| Crystal | Symmetry | Case | expt. | Method | Result |
|---|---|---|---|---|---|
| hafnium niobium sulfide (HfNbS4) | P2/m | - | - | r2SCAN+D3(BJ) | mean distance between the hafnium site and the 6 closest atoms 2.525 Å |
| Hf2Pt2Co2ZnGa | P-4m2 | at 4.5 GPa | - | vdW-DF2 | density of states N(E) averaged over approximately E_F ± 0.2 eV 0.657 states/eV per atom; spin polarization ratio near the Fermi energy -20.25 %; maximum local spin moment 0.926 μB |
| lithium tungsten sulfide (Li2WS4) | I-42m | - | - | HSE06 | calculated minimum direct band gap 2.666 eV |
| CuAsSeTe | R-3m | - | - | mTASK | m_e* 0.14 m0 |
| gold nickel phosphide (Au5NiP) | P4/mmm | - | - | HSE06 | wavenumber of the lowest-lying optical phonon at the Brillouin zone centre (negative if imaginary) 48.44 1/cm |
| V2Pt3Zn intermetallic | P4/mmm | - | - | rMS-RPBEl | density of states N(E) averaged over approximately E_F ± 0.2 eV 0.562 states/eV per atom |
| chalcopyrite cadmium germanium phosphide | I-42d | - | band gap = 1.8 eV (0 K) | DD-r2SCANH | calculated bandgap energy 1.63 eV |
| barium hafnium oxide (Ba4Hf3O10) | I4/mmm | - | - | MACE-MPA-0 (machine-learned potential) | V/N 15.8 Å³/atom |
| HfAl3C2N2 | C2/m | - | - | PET-OMat-S (machine-learned potential) | incompressibility 199 GPa |
| gadolinium manganese ruthenium germanide (GdMnRuGe2) | I-4m2 | +3% biaxial strain in the (001) plane, other dimensions held | - | PBEsol | density of states N(E) averaged over approximately E_F ± 0.2 eV 0.384 states/eV per atom; spin polarization ratio near the Fermi energy -32.98 %; maximum local spin moment 6.827 μB; E_strained − E_unstrained 25.95 meV atom⁻¹; avg. in-plane stress (+ = tension) 7.816 GPa |
| magnesium cadmium zinc sulfide (Mg2CdZnS4) | P1 | - | - | r²SCAN | V/N 22.4 Å³/atom |
| SnSi7 | P-4m2 | - | - | PBEsol | incompressibility 84 GPa |